r²SCAN+rVV10 predicts that orthorhombic As1 Hg1 I1 Zn1 (space group Pna21) has an E_form of -0.32 eV/atom.